Calculated properties

Boltzmann equation in PET-MAD, on a structure that the potential relaxed and DFT didn't predicts that In2Ba5Se8 (Cmcm) (temperature: 300) has a wave-like tunneling fraction of κL at 300 K from the Boltzmann transport equation with a machine learning potential of 23.20 %, a 4-phonon scattering normalised by total scattering for heat-transporting modes at 300 K (phonon Boltzmann equation, MLFF) of 8.5 %, a mean free path above which phonons carry half of the heat at 300 K (Boltzmann transport, machine-learned potential) of 22.0 nm, an a-axis lattice thermal conductivity at 300 K (BTE, machine-learned potential) of 0.60 W/m-K, a lattice thermal conductivity κb at 300 K from BTE calculations with an ML potential of 1.06 W/m-K and a κL,c(300 K) from MLIP + phonon BTE of 0.78 W/m-K.